r²SCAN+rVV10 on r²SCAN geometries predicts that an added Mo atom in a-SiN:H (H content 20 at.%) (averaged over the lowest-energy site in each cell) (remark: not checked against measurements; the glass is a bond-switching model) has a charge-state transition level (+/0) referenced to the VBM of 2.09 eV.
DD-r²SCAN gives F on O's site next to interstitial H in HfZrO4 in Pc (an ordered alloy, in its lowest form at each charge) (remark: not checked against measurements) a charge-state transition level (0/2-) referenced to the VBM of 5.52 eV, a rate of change with pressure of E_T − E_V for the (0/-2) level of 14 meV/GPa and a shift per unit pressure of the (0/-2) trap depth measured from the conduction band edge, E_C − E_T of 0 meV/GPa.
r²SCAN+rVV10 gives OH on P's site in free-standing monolayer phosphorene (remark: the carrier is lower when delocalised; such values missed their lab check) a charge-state transition level (0/-) referenced to the VBM of 1.75 eV, a charge-state transition level (0/-) under the CBM of -0.71 eV and an absolute (0/-1) transition level (vacuum level = 0) of -3.45 eV.
HSE06 predicts that yttrium substituting for silicon (YSi) in orthorhombic Si2ON2 in Cmc2_1, No. 36 (remark: the host's gap may be too narrow; not checked against measurements) has a charge-state transition level (3+/0) referenced to the VBM of 0.64 eV, a charge-state transition level (3+/0) under the CBM of 5.96 eV, a charge-state transition level (0/-) referenced to the VBM of 1.01 eV and a charge-state transition level (0/-) under the CBM of 5.58 eV.
r2SCAN predicts that interstitial hydrogen (H_i) in zinc-blende SiGe in F-43m, No. 216 (chemically ordered alloy, total spin moment of 1 μ_B in the 0 charge state and 0 μ_B in the -1 charge state) (remark: one charge is never the lowest (negative U); depends on the cell's size; this method missed its lab check) has a charge-state transition level (0/-) referenced to the VBM of 0.04 eV and a charge-state transition level (0/-) under the CBM of 0.73 eV.
r²SCAN with HSE06 band edges predicts that As on Zn's site in zinc-blende ZnSe in F-43m (remark: the host's gap may be too narrow) has a charge-state transition level (+/0) referenced to the VBM of 1.65 eV, a charge-state transition level (+/0) under the CBM of 0.78 eV, a charge-state transition level (0/-) referenced to the VBM of 2.15 eV and a charge-state transition level (0/-) under the CBM of 0.27 eV. In the lab, ZnSe (F-43m) shows a defect level above the valence band of 110 meV (for As, acceptor) and a defect level above the valence band of 110 meV, or 0.11 eV (for As, acceptor, approximate value).
HSE06 gives the fluorine–fluorine complex (FN–FN) in GaN (lowest-energy configuration for each charge state) (remark: not checked against measurements) a charge-state transition level (2+/0) referenced to the VBM of 2.59 eV, a rate of change with pressure of E_T − E_V for the (+2/0) level of -7 meV/GPa and a shift per unit pressure of the (+2/0) trap depth measured from the conduction band edge, E_C − E_T of 45 meV/GPa.
r²SCAN with HSE06 band edges + a polaron self-interaction correction predicts that yttrium substituting for aluminum (YAl) in monoclinic GaAl7N8 in Cm, No. 8 (ordered compound, not a random alloy, Wyckoff site 2a, 4 × N at d_avg = 1.90 Å) (remark: less sure for a partly filled d or f shell; the host's gap may be too narrow) has a charge-state transition level (+/0) referenced to the VBM of 0.41 eV and a charge-state transition level (+/0) under the CBM of 4.82 eV.